Calculations on the (10-11) surface plane of Pt₂NiSi₄ (space group #166) (9.7 Å film) with HSE12s yield a WF of 4.88 eV.
Calculations on the (110) surface of MoRuAl (space group I4mm) (4.2 Å film) with PBEsol yield a WF of 4.70 eV.
With optPBE-vdW, we obtain for the (100) surface of Ag7Cu (space group Cmmm) (11.7 Å film) a WF of 4.43 eV.
Calculations on the (10-11) surface plane of Cu₆Zn (space group #148) (8.5 Å film) with r2SCAN yield a WF of 4.26 eV.
Calculations on a film, in (10-10) orientation, of Zr₆CO₂ (about 15 Å thick (on the ordered crystal's own axes), with Se for the outermost O) with vdW-DF3-opt2 yield a WF of 3.96 eV.
Calculations on an antimony-for-selenium substitution (site 2 of 10) in a sheet of ordered Hf₀.₆Zr₀.₂Ti₀.₂Se₂ (1 in 20) with vdW-DF-cx (remark: doubtful) yield a WF of 5.58 eV.
Calculations on a two-dimensional (2D) nanosheet of Zr₃TaSe₇Te (space group #8) (1 layer) with r²SCAN+D3(BJ) yield a WF of 5.07 eV.
Calculations on the (110) surface plane of Pt₃Au (space group #47) (4.6 Å film) with PBEsol yield a WF of 5.74 eV.
With HSE06, we obtain for the (110) surface plane of Ca₃ZrPd₄ (space group #123) (7.2 Å film) a WF of 3.29 eV.
With PBEsol, we obtain for the (100) surface plane of TiW₂NbO₈ (space group #35) (10.1 Å film) a WF of 3.99 eV.
Calculations on the (100) surface plane of Rh₂Pt (space group #62) (10.8 Å film) with HSE12s yield a WF of 4.67 eV.
Calculations on the (110) surface plane of CaIn₂SnBi₂ (space group #26) (8.5 Å film) with PBEsol yield a WF of 3.58 eV.
With HSE06, we obtain for the (001) surface plane of RuAsTe (space group #14) (14.7 Å film) a WF of 4.63 eV.
With PBEsol, we obtain for the (010) surface plane of Hf₃Ti₂In (space group #65) (6.6 Å film) a WF of 4.03 eV.
With vdW-DF3-opt1, we obtain for a film, in (11-20) orientation, of AuBi₂As (about 10 Å thick (on the ordered crystal's own axes), with Ni for the outermost Au) a WF of 4.53 eV.
With vdW-DF-cx, we obtain for a film, in (110) orientation, of NbCu₂ (about 10 Å thick ({100} on the underlying cubic axes)) a WF of 4.42 eV.
With PBEsol, we obtain for the (110) surface of Ca5AuZn4 (space group P4/mmm) (5.1 Å film) a WF of 2.85 eV.
Calculations on the (10-10) surface plane of Mo₂CrRuN₄ (space group #164) (7.3 Å film) with PBEsol (remark: doubtful) yield a WF of 4.86 eV.
Calculations on a film, in (0001) orientation, of Ir (iridium) (about 13 Å thick) with WC yield a WF of 5.55 eV.
Calculations on a film, in (010) orientation, of Ti₂Al (about 9 Å thick, with In for the outermost Al) with PBEsol yield a WF of 4.46 eV.
Calculations on the (100) surface of LaSnSe (space group P4/nmm) (12.5 Å film) with HSE12 yield a WF of 3.89 eV.
With HSE06, we obtain for the (111) surface plane of Rh₆Al₂B (space group #225) (13.5 Å film) a WF of 4.78 eV.
Calculations on the (110) surface plane of Pd₂Au₂Cu (space group #12) (3.5 Å film) with optB88-vdW yield a WF of 4.76 eV.
Calculations on the (110) surface plane of Fe₅Si (space group #123) (7.9 Å film) with r2SCAN yield a WF of 4.75 eV.
With vdW-DF-C09, we obtain for the (100) surface plane of KAu₃Sn₃ (space group #59) (9.3 Å film) a WF of 3.73 eV.
With HSE12s, we obtain for the (010) surface of VMoAs4 (space group Cm) (9.8 Å film) a WF of 4.69 eV.
With HSE12, we obtain for the (100) surface plane of RhPt₅ (space group #65) (9.7 Å film) a WF of 5.69 eV.
Calculations on the (100) surface plane of La₅NS₄ (space group #139) (8.1 Å film) with r²SCAN+SOC yield a WF of 2.63 eV.
With r2SCAN, we obtain for the (010) surface plane of ScZr₄In (space group #65) (21.2 Å film) a WF of 3.90 eV.
With HSE06, we obtain for the (101) surface plane of MgTi (space group #129) (10.9 Å film) a WF of 3.60 eV.
Calculations on the (311) surface of fluorite-type PtAl2 (space group Fm-3m) (10.7 Å film) with HSE06 yield a WF of 4.31 eV.
With r2SCAN, we obtain for a film, in (110) orientation, of Mg₈La (about 14 Å thick ({100} on the underlying cubic axes)) a WF of 3.44 eV.